First-principles data

rev-vdW-DF2 predicts that orthorhombic LiAuS (Fddd, No. 70) has a net magnetization of 0.0 μB per atom.
r2SCAN+U gives rhombohedral Y3MoO6 (R-3, No. 148) a net magnetization of 0.0 μB per atom.
HSEsol gives stannite Cu2ZnSiTe4 (I-42m, No. 121) a net magnetization of 0.0 μB per atom.
DFT (r2SCAN) gives cubic Th2C (Fd-3m, No. 227) (remark: the magnetic order is undecided) a net magnetization of 0.2 μB per atom.
r2SCAN+D4 gives MoO2Br2 (Cc) a net magnetization of 0.0 μB per atom.
r2SCAN+U predicts that tapiolite-(Mn) (manganese tantalate) has a net magnetization of 0.0 μB per atom.
r2SCAN+rVV10 predicts that tetragonal Zn3Mn9O16 (P-4m2, No. 115) (remark: the magnetic order is undecided) has a net magnetization of 0.2 μB per atom.
DFT (r2SCAN) gives tetragonal Ti2Nb5Mo4 (I4/mmm, No. 139) a net magnetization of 0.0 μB per atom.
DFT (r2SCAN) gives orthorhombic Sc2SeS2 (Fddd, No. 70) a net magnetization of 0.0 μB per atom.
hybrid DFT (HSE06) predicts that orthorhombic magnesium tantalate (Pbcn, No. 60) has a net magnetization of 0.0 μB per atom.
DFT (r2SCAN) predicts that Cd2Si2AsP3 (C2) has a net magnetization of 0.0 μB per atom.
DFT (r2SCAN) predicts that orthorhombic Ga4Sb2O9 (Pbam, No. 55) has a net magnetization of 0.0 μB per atom.
rev-vdW-DF2 predicts that orthorhombic CsAuSe (Cmcm, No. 63) has a net magnetization of 0.0 μB per atom.
r2SCAN+U gives RaMn2O(PO4)2 (C2) (remark: the magnetic order is undecided) a net magnetization of 0.6 μB per atom.
DFT (r2SCAN) gives monoclinic Er2Mn2C3 (C2/m, No. 12) (remark: 4f moments left out) a net magnetization of 0.0 μB per atom.
DFT (r2SCAN) predicts that orthorhombic In3VO7 (Cmcm, No. 63) has a net magnetization of 0.0 μB per atom.
DFT-PBEsol gives orthorhombic La2YSb2 (Pnma, No. 62) (remark: the magnetic order is undecided) a net magnetization of 0.1 μB per atom.
DFT (r2SCAN) predicts that PbSb2O6-type calcium metaantimonate (P-31m, No. 162) has a net magnetization of 0.0 μB per atom.
r2SCAN+U gives BiCu7O12 (Im-3) a net magnetization of 0.0 μB per atom.
DFT (r2SCAN) gives tetragonal TaNi4P2 (P42/mnm, No. 136) a net magnetization of 0.0 μB per atom.
r2SCAN+rVV10 gives trigonal CaZn2P2 (P-3m1, No. 164) a net magnetization of 0.0 μB per atom.
r2SCANh gives triclinic Sr22Nb10O47 (P1, No. 1) a net magnetization of 0.0 μB per atom.
HSE06+D3 predicts that orthorhombic lead sulfide (Pnma, No. 62) has a net magnetization of 0.0 μB per atom.
r2SCAN+U predicts that YScV2O8 (I-4m2) has a net magnetization of 0.0 μB per atom.
r2SCAN+rVV10 gives half-Heusler ErNiBi (F-43m) (remark: 4f moments left out) a net magnetization of 0.0 μB per atom.
DFT (r2SCAN) gives monoclinic Pr2AgAu (P21/m, No. 11) (remark: 4f moments left out) a net magnetization of 0.0 μB per atom.
r2SCAN+U predicts that rhombohedral ZnCrTi(PO4)3 (R3c, No. 161) (remark: the magnetic order is undecided) has a net magnetization of 0.2 μB per atom.
HSEsol gives tetragonal NdZnSbO (P4/nmm, No. 129) (remark: 4f moments left out) a net magnetization of 0.0 μB per atom.
DFT (r2SCAN) gives hexagonal YTiB4 (P6/mmm, No. 191) a net magnetization of 0.0 μB per atom.
hybrid DFT (HSE06) gives orthorhombic Sr3TaAs3O (Pnma, No. 62) a net magnetization of 0.0 μB per atom.
r2SCAN+rVV10 gives In2Ga4O9 (C2/m) a net magnetization of 0.0 μB per atom.
PBE0 gives monoclinic ScGaO3 (C2/m, No. 12) a net magnetization of 0.0 μB per atom.